δ-tantalum(III) nitride was studied in PBE0, where its ΔEf equals -0.88 eV per atom. Experiment gives TaN (phase not stated) a formation enthalpy of -242.62 kJ/mol (298 K).
Within MS2, B1 potassium iodide is found to have a ΔEf of -1.57 eV per atom. In the lab, it shows a formation enthalpy of -327.9 kJ/mol, or -1.699 eV/atom (298 K).
Within HSEsol, V2GeC MAX phase is found to have a ΔEf of -0.62 eV per atom.
B2 TiOs (Pm-3m) was studied in vdW-DF-cx, where its ΔEf equals -0.72 eV per atom.